O4RhSb (010) (space group P2_1/c, no. 14), 9.2 Å thin film
functional: hybrid DFT (HSE06)
E_vac − E_CBM: 5.33 eV

chalcopyrite copper aluminum telluride, Re-for-Cu substitution, substituted fraction x = 1/10
functional: hybrid DFT (HSE06)
net μ_spin per cell: 2 μB
highest spin magnetic moment among all atomic sites: 1.291 μB

intermetallic Ni3CuAl3 (space group R3m, no. 160)
functional: DFT (r2SCAN)
density of states within about 0.2 eV of the Fermi energy: 0.861 states/eV per atom

AgNCO (space group P21/m), Bi substituting for C, 1 in 8
functional: DFT (LDA)
remark: doubtful: it includes the strain energy of another functional's geometry
ΔE_sub: 3.35 eV